First-principles data

rev-vdW-DF2 run on Al(CH3)2ClI* decomposition to Al(CH3)ClI* + CH3* on an Al-terminated γ-TiAl(110) slab finished: Al-C bond length in the transition state (breaking bond) = 3.10 Å, modulus of the imaginary harmonic frequency of the transition structure on a rigid slab = 83 1/cm, q_Bader(ads) at the TS = -0.93 e, ΔE_ZPE‡ for the forward reaction = -0.03 eV
rev-vdW-DF2 run on Al(CH3)F(a) → AlF(a) + CH3(a), RhAl(110), Al/Rh termination finished: Al-C bond length in the transition state (breaking bond) = 2.64 Å, modulus of the imaginary harmonic frequency of the transition structure on a rigid slab = 155 1/cm, q_Bader(ads) at the TS = 0.33 e, ΔE_ZPE‡ for the forward reaction = -0.03 eV
rev-vdW-DF2 run on AlH(CH3)Cl(a) → AlHCl(a) + CH3(a) at the Al-terminated Al3Ta(110) surface finished: Al-C bond length in the transition state (breaking bond) = 2.67 Å, modulus of the imaginary harmonic frequency of the transition structure on a rigid slab = 57 1/cm, q_Bader(ads) at the TS = -0.98 e, ΔE_ZPE‡ for the forward reaction = -0.03 eV
rev-vdW-DF2 run on reaction Al(CH3)(Cp)* → Al(CH3)* + (Cp)* on Al/Ir-terminated IrAl(110) finished: Al-C bond length in the transition state (breaking bond) = 2.69 Å, modulus of the imaginary harmonic frequency of the transition structure on a rigid slab = 175 1/cm, q_Bader(ads) at the TS = 0.71 e, ΔE_ZPE‡ for the forward reaction = -0.02 eV
rev-vdW-DF2 run on dissociation step *Al(CH3)2F → *Al(CH3)F + *CH3 on the (111) facet of Mo (remark: the saddle has no imaginary mode on a rigid slab) finished: Al-C bond length in the transition state (breaking bond) = 2.70 Å, q_Bader(ads) at the TS = -0.44 e, ΔE_ZPE‡ for the forward reaction = -0.03 eV
rev-vdW-DF2 run on Al(CH3)3* dissociation to Al(CH3)2* + CH3* on Sc-precovered Al3Sc(111) (Al/Sc termination, 10.3 Sc adatoms nm⁻²), A = 1.16 nm² (remark: the barrier may be too high, as the path starts above the reactants' lowest state) finished: Al-C bond length in the transition state (breaking bond) = 2.45 Å, modulus of the imaginary harmonic frequency of the transition structure on a rigid slab = 115 1/cm, q_Bader(ads) at the TS = -1.75 e, ΔE_ZPE‡ for the forward reaction = -0.06 eV
rev-vdW-DF2 run on reaction AlCpI* → AlI* + (Cp)* on Al-terminated Al3Ti(110) finished: Al-C bond length in the transition state (breaking bond) = 2.76 Å, modulus of the imaginary harmonic frequency of the transition structure on a rigid slab = 17 1/cm, q_Bader(ads) at the TS = -0.91 e, ΔE_ZPE‡ for the forward reaction = -0.03 eV
rev-vdW-DF2 run on dissociation step *Al(CH3)2 → *Al(CH3) + *CH3 on the (10-15) facet of Ru finished: Al-C bond length in the transition state (breaking bond) = 2.61 Å, modulus of the imaginary harmonic frequency of the transition structure on a rigid slab = 109 1/cm, q_Bader(ads) at the TS = 0.81 e, ΔE_ZPE‡ for the forward reaction = -0.02 eV
rev-vdW-DF2 run on reaction Al(C2H5)(EtCp)* → Al(EtCp)* + C2H5* on Al-terminated RuAl(100) finished: Al-C bond length in the transition state (breaking bond) = 2.38 Å, modulus of the imaginary harmonic frequency of the transition structure on a rigid slab = 73 1/cm, q_Bader(ads) at the TS = -0.87 e, ΔE_ZPE‡ for the forward reaction = 0.01 eV
rev-vdW-DF2 run on reaction Al(hfac)(CH3)* → Al(hfac)* + CH3* on Al-terminated θ-CuAl2(001), hfac: hexafluoroacetylacetonate finished: Al-C bond length in the transition state (breaking bond) = 2.51 Å, modulus of the imaginary harmonic frequency of the transition structure on a rigid slab = 103 1/cm, q_Bader(ads) at the TS = -2.17 e, ΔE_ZPE‡ for the forward reaction = 0.00 eV
rev-vdW-DF2 run on Al(C2H5)3Cl(a) → Al(C2H5)2Cl(a) + C2H5(a), NiAl(110), Al/Ni termination finished: Al-C bond length in the transition state (breaking bond) = 3.19 Å, modulus of the imaginary harmonic frequency of the transition structure on a rigid slab = 43 1/cm, q_Bader(ads) at the TS = -0.41 e, ΔE_ZPE‡ for the forward reaction = -0.02 eV
rev-vdW-DF2 run on the reaction Al(CH3)2Cl* → Al(CH3)Cl* + CH3* on Rh(111) (remark: it probably has a faster way to split) finished: Al-C bond length in the transition state (breaking bond) = 2.47 Å, modulus of the imaginary harmonic frequency of the transition structure on a rigid slab = 58 1/cm, q_Bader(ads) at the TS = 0.75 e, ΔE_ZPE‡ for the forward reaction = -0.02 eV